Computed values

ωB97X-D3(BJ) predicts that gaseous GaCl3(OMe2) (name: trichloro(dimethyl ether)gallium) has a largest Cl–Ga–O bond angle of 102 degrees.